First-principles data

Ag2 C2 N2 S1 Se1 (Pm) by DFT (PBEsol) -> mean distance between the Ag site and its first-shell neighbors 2.152 Å
Ag2 Al5 Cu2 Ni1 (Cm) by DFT (r2SCAN) -> mean distance between the Ag site and its first-shell neighbors 2.770 Å